Ga vacancy with added 2 H near the interface of Al2O3 on As-terminated In0.5Ga0.5As(001), 5.4 Å into the In0.5Ga0.5As from interface 1, the upper As-terminated (001) face of In0.5Ga0.5As against Al2O3
functional: TASK
remark: one site in one model; shallow levels aren't counted
stable charge across the gap of In0.5Ga0.5As: -1 e

monoclinic hafnium oxide in No. 14, vacancy–Y complex (V$_{O}$–Y$_{Hf}$), on the O site with 3 Hf neighbours at a mean 2.08 Å, net spin 0 μB at charge +1 and 1 μB at charge 0, in a metastable form at charge 0
functional: HSE06
mass-weighted displacement ΔQ between the charge states (+1/0): 3.43 amu^½ Å
largest displacement of an atom between the charge states (+1/0): 0.27 Å

bare (0001)-oriented slab of hexagonal La$_{2}$O$_{3}$, intact adsorbed RuO4, coverage 0.83 per nm²
functional: r²SCAN on r²SCAN+rVV10 geometries
shift of the vacuum level by the adsorbate (relative to the adsorbate-free surface): 0.72 eV

fluorinated anatase TiO2(101), with 5.2 terminal F and 5.2 bridging F per nm², after adsorbing 5.2 HF per nm², 1.16 nm² cell
functional: r²SCAN+rVV10
remark: a rebuilt layer, which a real surface needn't reach
mean Bader charge (added F bonded to 1 Ti): -0.56 e
mean F-Ti bond length (added F bonded to 1 Ti): 1.736 Å

(101) surface of α-cristobalite SiO$_{2}$ with 4.9 Q³ silanols/nm², band of the bend of OH bonded to Si (mixed with the Si-O stretch of OH bonded to Si; motion of the slab's own bonds; the lower in wavenumber of 2 such; one mode per cell) at the reacting site before the step O-SiMe3* + HfCl4 → O-HfCl3* + SiMe3Cl (earlier: SiMe3(NMe2) binds at O-H and loses NMe2 as HNMe2), 1.6 nm² cell
functional: PBEsol
remark: not checked against measurements; rough, from few k-points
infrared intensity (per cell, summed over both in-plane directions): 44 km/mol

amorphous ternary oxide containing gallium and zinc in a mole ratio of 1 to 5, O atom (bonded to 4 Zn; 3.30 Å from the defect) at an O vacancy holding two H (charge 0; as two H on metals; the missing O was bonded to 4 Zn; nearest metals Zn at 2.0 Å, Zn at 2.1 Å, Zn at 2.4 Å, Zn at 2.8 Å and Zn at 2.9 Å)
functional: r²SCAN
remark: such values missed their lab check; a learned potential made the glass; includes a lasting rearrangement of the glass
quadrupole coupling C_Q of ¹⁷O: 2.00 MHz
field-gradient asymmetry η: 0.87

CoSi2 in Fm-3m, dissolved Zn, rich limits set by the pure elements or spontaneous vacancies, ignoring other compounds
functional: PBEsol on r²SCAN geometries
remark: the same calculation in r2SCAN missed its lab check; this route is in doubt
equilibrium activation energy of diffusion by Si vacancies, from its most stable site (Co-rich): 3.01 eV
equilibrium activation energy of diffusion by Si vacancies, from its most stable site (Si-rich): 4.80 eV

hydroxylated α-Al$_{2}$O$_{3}$(0001) (15.3 bridging OH/nm²), surface O atom (bonded to H and 2 Al, and to Cr of the adsorbate; donating 2 H bonds to O; 0.2 Å above the adsorbate-free surface's top heavy atom) beside the adsorbed product of the step Cr(CO)6 → Cr(CO)5* + CO, coverage 0.73 per nm²
functional: PBEsol ΔSCF on r²SCAN+rVV10 geometries
remark: its lab check passed, but had no case like this; the product may have lower forms
core-level O 1s binding energy (from the vacuum level of the adsorbate-free surface, calibrated to one measured line): 535.79 eV
core-level O 1s binding-energy shift (relative to the substrate's own line): 1.44 eV

substitutional chlorine impurity (Cl_O) in amorphous InGaZnO$_{4}$ prepared by melt quenching at 270 K/ps
functional: HSE06
remark: a learned potential made the glass; not checked against measurements; a lower hop is often missed; one hop doesn't show how mobile it is; the sites that gave a value needn't be typical
standard deviation over sites of the lowest single-hop barrier (charge +1, Cl moves to another place): 0.76 eV

diffusion of the pair of substitutional Cu and a vacancy on Ni sites along the Σ5 (210)[001] symmetric tilt grain boundary in CsCl-type NiAl
functional: PBEsol
remark: not checked against measurements
segregation energy from the same defect in bulk NiAl (negative if bound): -0.32 eV

single nickel atom on the (100) face of palladium
functional: RPBE
remark: the same calculation in r2SCAN+rVV10 missed its lab check on barriers; the slab's magnetism may be an artefact
hopping diffusion barrier in the easiest direction: 0.826 eV
barrier for exchange with a surface atom: 0.557 eV

OH/H-terminated Si(100)-(2×1) (one of each per dimer, all OH on the same side of the dimer row), Si atom (in SiH2; bonded to 2 H, and to 2 O of the surface) of the adsorbed product of the step O-H* + O-SiH2Cl* → (O)2SiH2* + HCl (earlier: SiH2Cl2 binds at O-H and loses Cl as HCl), coverage 0.85 per nm²
functional: r²SCAN on r²SCAN+rVV10 geometries
remark: the surface is metastable, as it has a lower form; the product may have lower forms
Bader charge of Si (ground state): 2.93 e
Bader charge of Si (with the core hole, counting its charge): 2.67 e
adsorbate's gain of Bader electrons with the core hole (which overstates the charge transfer): 0.45

a-HfO$_{2}$/a-InGa$_{3}$Zn$_{2}$O$_{8}$ stack, O vacancy with added N (charge +4; spin moment 1 μB; at the interface; nearest its centre are N at 0.0 Å, O at 1.3 Å and O at 1.4 Å) in a stack
functional: PBEsol on HSE06 geometries
remark: atoms' shifts narrowly missed their lab check; one small model of the interface; includes a wider rearrangement of the stack; atoms move off their sites
initial-state O 1s binding-energy shift caused by the defect (one atom 3.0 Å from the defect's centre, the higher in value of 2 sorts there): 0.33 eV
initial-state Hf 4f binding-energy shift caused by the defect (one atom 3.4 Å from the defect's centre): -0.04 eV
initial-state O 1s binding-energy shift caused by the defect (one atom 3.6 Å from the defect's centre): 0.49 eV
initial-state Ga 2p binding-energy shift caused by the defect (one atom 3.7 Å from the defect's centre): 0.59 eV

polar orthorhombic (Pca21) ZrO2 with Al on 6.25% of the cation sites and compensating vacancies on 1.56% of the O sites, with the dopants filling adjacent cation planes in turn, normal to the polar phase's c axis, stress-free, Zr30Al2O63 cell, single domain, axis 1 the long one and 3 along the polarization as counted from fluorite
functional: LDA
remark: not checked against measurements
piezoelectric constant d33: -2.7 pm/V
piezoelectric constant d31: -1.3 pm/V
piezoelectric constant d32: -2.7 pm/V
piezoelectric constant d15: -1.8 pm/V
piezoelectric constant d24: 10.8 pm/V
piezoelectric constant d33,f of a clamped film (along c): -4.07 pm/V

hydroxylated monoclinic ZrO$_{2}$(001), with 7.5 bridging OH per nm², after replacing 3.7 OH per nm² by Cl, reaction OH(surface) + 1/2 Cl2(g) → Cl(surface) + 1/2 O2(g) + 1/2 H2(g), 1.07 nm² cell
functional: r²SCAN+rVV10
remark: not checked against measurements
mean reaction energy (from zero up to this coverage): 1.52 eV

Ni(EtCp) adsorbed on Ni/Si-terminated NiSi(111) precovered with 1.3 (EtCp) per nm², 1.54 nm² cell
functional: rev-vdW-DF2
remark: this method missed its lab check on clean surfaces
formation energy (against Ni(s), CH4(g) and H2(g)): 5.31 eV

macedonite (lead titanate), K substitutional on Pb, with the pure elements as reservoirs
functional: HSE06
remark: not checked against measurements
formation energy with Fermi level in mid gap: -1.40 eV
most stable charge with Fermi level in mid gap: -1 e
formation energy with Fermi level at valence band top (charge -1): 0.16 eV

perovskite SrTiO3 with 1 Na for Sr and 1 Nb for Ti in 8 formula units, one quasi-random cell, stress-free, space group Cm
functional: r²SCAN+rVV10
remark: not checked against measurements
mean bond length of Nb: 1.969 Å
shortest bond of Nb: 1.913 Å
effective coordination number of Nb: 5.9
largest displacement of Nb from its ideal site: 0.07 Å
largest displacement of O from its ideal site: 0.31 Å

interstitial In near the a-Al$_{2}$O$_{3}$/a-InGa$_{3}$Zn$_{2}$O$_{8}$ interface, 4.9 Å into the amorphous Al2O3 from interface 2, bonded to 5 O at charge +3, bonded to 2 O at charge +1
functional: TASK
remark: one site in one model; includes a wider rearrangement of the stack; the defect moves or rebonds away from this site; the same calculation in HSE06 missed its lab check
effective correlation energy U (charge +2): 0.20 eV

Mo (molybdenum) in No. 229, freestanding 0.46 nm (111) film, 5 atomic layers, 300 K, current along [1-21]
functional: r²SCAN
remark: not checked against measurements; very sensitive to the Fermi level
ballistic conductance per width: 1.33 G₀/nm
ballistic conductance per cross-sectional area: 0.226 ×10¹⁵ S/m²
ratio to the bulk's ballistic conductance per area: 0.189
ratio to the bulk's conductivity (at the same constant relaxation time): 0.0541

Hf$_{0.5}$Zr$_{0.5}$O$_{2}$ + 3.12 at.% Mg + 3.12 at.% W (cation basis), orthorhombic Pbca, antipolar, stress-free, one quasi-random Hf15Zr15MgWO64 cell
functional: r²SCAN+rVV10
remark: not checked against measurements
shortest edge of the pseudocubic cell: 5.003 Å
middle edge of the pseudocubic cell: 5.060 Å
longest edge of the pseudocubic cell: 5.228 Å

amorphous ternary oxide containing indium and gallium in a mole ratio of 1 to 1, O atom (neighbours Ga at 1.86 Å (which has 4 O), In at 2.12 Å (5 O), In at 2.14 Å (5 O); 2.19 Å from the defect) at an O vacancy (charge +2; the missing O was bonded to 1 In and 2 Ga; nearest metals Ga at 1.8 Å, Ga at 2.3 Å, In at 2.5 Å, In at 3.1 Å and In at 3.4 Å), 1 eV broadening, energy scale calibrated to ZnO's measured peak
functional: LAK with a full core hole on r²SCAN geometries
remark: such values missed their lab check; a learned potential made the glass
onset of the O K-edge absorption (where the cross-section reaches 0.25 Mb): 531.90 eV
centroid of the O K-edge absorption (over 528 to 548 eV): 538.36 eV
peak energy of the O K-edge absorption (1st of 2 peaks): 533.4 eV
peak energy of the O K-edge absorption (2nd of 2 peaks): 545.1 eV

the reaction HCOOH* → CHOH* + O* on Ru(10-15) precovered with 1.8 (Cp) per nm², 1.69 nm² cell
functional: harmonic transition-state theory on rev-vdW-DF2
remark: this method missed its lab check on clean surfaces' barriers
log10 of the forward rate constant in s⁻¹ (200 °C): 4.9
log10 of the forward rate constant in s⁻¹ (300 °C): 6.3
log10 of the forward rate constant in s⁻¹ (400 °C): 7.2
log10 of the backward rate constant in s⁻¹ (300 °C, per site at unit coverages): -1.9

slab of orthorhombic Hf$_{0.5}$Zr$_{0.5}$O$_{2}$ between the (001) faces of two tungsten electrodes, O atom (bonded to 1 Hf at 2.04 Å and 2 Zr at 2.15 to 2.16 Å; 3.3 Å from the defect's centre; 3.6 Å into the orthorhombic Hf0.5Zr0.5O2 from the electrode's outer plane that the polarization points towards) at an O vacancy (2.0 Å into the orthorhombic Hf0.5Zr0.5O2 from the electrode's outer plane that the polarization points towards) in a stack
functional: r²SCAN
remark: one small model of the interface
Bader charge of O (ground state): -1.34 e
gain of electrons on the atom with a core hole (in the bands within about 1 eV of the Fermi level): 0.00

amorphous In2O3, O atom (of those within 4 Å) whose 1s level changes most at an O vacancy (charge 0)
functional: LAK ΔSCF on r²SCAN geometries
remark: not checked against measurements; a learned potential made the glass; most sites may ionize in a larger cell; some sites aren't minima in HSE06; some sites include a lasting rearrangement of the glass
core-level O 1s binding-energy shift (relative to its element's mean in the defect-free film, mean over 21 sites): 0.04 eV
core-level O 1s binding-energy shift (relative to its element's mean in the defect-free film, lowest of 21 sites): -0.33 eV
core-level O 1s binding-energy shift (relative to its element's mean in the defect-free film, highest of 21 sites): 0.53 eV
scatter (1σ) of the core-level O 1s binding-energy shift (over 21 sites): 0.28 eV
core-level O 1s binding-energy shift (relative to its element's mean in the defect-free film, mean over the 8 sites where it's bonded to 3 In): -0.10 eV
core-level O 1s binding-energy shift (relative to its element's mean in the defect-free film, mean over the 13 sites where it's bonded to 4 In): 0.13 eV

F/NH-terminated β-Si$_{3}$N$_{4}$(0001) (6.0 F/nm², 6.0 NH/nm²), etch step (*N)2(*NH)SiF + FNO(g) → (*N)2SiF2 + *NH(NO) (FNO breaking the Si-N back bond (to *NH)), 1.50 nm² cell
functional: r²SCAN+rVV10
change in the cell's outward dipole (with the products adsorbed, from the surface before the step): -0.37 e Å

amorphous In-Zn oxide (In:Zn = 1:5), O atom (bonded to 1 In and 3 Zn; 2.87 Å from the defect) at two interstitial H from a split H2 (charge 0; as one H on metal and a hydroxyl; the metals nearest to either H are Zn at 1.7 Å, Zn at 1.7 Å, Zn at 2.3 Å, Zn at 2.4 Å and Zn at 2.6 Å)
functional: HSE06 on r²SCAN geometries
remark: such values missed their lab check; a learned potential made the glass
quadrupole coupling C_Q of ¹⁷O: 2.24 MHz

gas-phase reaction between SiCl(CH$_{3}$)$_{3}$ and SiCl$_{3}$ yielding Si(CH$_{3}$)$_{3}$ and SiCl$_{4}$ by abstraction
functional: PW6B95-D3(BJ)//ωB97X-D3(BJ)
reaction enthalpy at 298 K: 40.0 kJ/mol

zircon-type ZrSiO$_{4}$, oxygen divacancy (V$_{O}$–V$_{O}$), charge -3, spin 1/2, about C1 symmetry, nucleus: Zr with 6 O at 2.20 to 2.68 Å and 1 Zr at 3.09 Å, with the most spin
functional: HSE06
remark: hardly checked against measurements for such a metal; much of the isotropic part may be the PAW potential's error; the isotropic part is numerically unsure by about 3 MHz; the orbital term is left out, and may be large; the isotropic part lacks core polarization
isotropic ⁹¹Zr hyperfine coupling a: 76.4 MHz

fcc Ir Σ5(001) twist GB with B solute, interstitial, 2.71 solute atoms per nm²
functional: LAK + Landauer transport
remark: the same calculation in r2SCAN missed its lab check on pure metals' clean boundaries; may not be converged
specific resistance added to the clean boundary's: 0.041 fΩ m²
specific resistance: 0.664 fΩ m²
mean electron reflection probability: 57.0 %
Landauer conductance per area: 0.8573 ×10¹⁵ S/m²

m-HfO$_{2}$(010) between two Mo(110) contacts (5.6 extra O/nm²), Mo atom (bonded to 1 O at 2.15 Å and 10 Mo at 2.56 to 3.19 Å; 2.2 Å from the defect's centre; in the electrode's outer plane) at an O vacancy (1.7 Å into the monoclinic HfO2(010) from the electrode's outer plane) in a stack
functional: LAK ΔSCF on r²SCAN geometries
remark: atoms' shifts narrowly missed their lab check; one small model of the interface
core-level Mo 3d binding-energy shift (relative to the same atom without the defect): -0.30 eV

surface reaction Rh(acac)2(ads) + O(ads) → Rh(CH$_{3}$C(O)CHC(CH$_{2}$)O)(acac)(ads) + OH(ads) on Rh(100), acac: acetylacetonate
functional: RPBE//rev-vdW-DF2
remark: this method puts whole depositions too far uphill
reaction energy (each species adsorbed separately): -0.60 eV